Computed values

pristine Pd(111), surface Pd atom (bonded to 9 Pd, and to O of the adsorbate; level with the adsorbate-free surface's top heavy atom) beside intact adsorbed hexafluoroacetylacetone (enol), surface concentration Γ = 0.95 nm⁻² by r²SCAN ΔSCF on r²SCAN+rVV10 geometries (remark: its lab check passed, but had no case like this) => Pd 3d5/2 core-level binding energy relative to E<sub>F</sub> (calibrated against one experimental peak) 335.14 eV, Pd 3d5/2 relative binding energy (substrate line set to zero) 0.05 eV, Pd 3d5/2 initial-state shift vs. the substrate line 0.03 eV, relaxation contribution to the Pd 3d5/2 chemical shift with respect to the substrate peak 0.02 eV
amorphous In-Ga-Zn oxide (In:Ga:Zn = 5:1:3), O atom (bonded to 1 Ga and 2 Zn; 3.95 Å from the defect) at two interstitial H from a split H2 (charge 0; as one H on metal and a hydroxyl; the metals nearest to either H are Zn at 1.7 Å, Zn at 2.0 Å, In at 2.5 Å, In at 2.6 Å and In at 2.6 Å) by HSE06 on r²SCAN geometries (remark: such values missed their lab check; a learned potential made the glass) => NQCC C_Q for ¹⁷O 3.20 MHz
zb-ZnO:Li,In with Li on 16.7% and In on 16.7% of cation sites, fully relaxed, single Zn<sub>32</sub>Li<sub>8</sub>In<sub>8</sub>O<sub>48</sub> SQS by DFT-r2SCAN (remark: not checked against measurements) => ΔE vs. wurtzite (B4) 8.3 meV per formula unit
orthorhombic antipolar Hf<sub>0.5</sub>Zr<sub>0.5</sub>O<sub>2</sub> (space group No. 61, Pbca) containing terbium on 12.5% of its cation sites and charge-balancing oxygen vacancies on 3.12% of its O sites, fully relaxed, single Hf<sub>14</sub>Zr<sub>14</sub>Tb<sub>4</sub>O<sub>62</sub> SQS by HSE06 on r²SCAN+rVV10 geometries (remark: not checked against measurements) => E − E_Pca2_1 1.4 meV per formula unit